Crystal & Space group & Case & Theory & Result \\
\hline
Ti6PdSb & Pm-3 & (111) surface, ending in Sb over 3 Ti and, on the other side, ending in 3 Ti over Pd & r²SCAN & surface energy averaged over both terminations 1.87 J m-2; tensile surface stress averaged over both faces and all in-plane directions 1.4 N/m \\
NiMnF6(01-12) surface & R-3, No. 148 & outermost layer F, subsurface 2 F & r²SCAN+U & outward relaxation of surface F atoms relative to the slab center 0.01 Å \\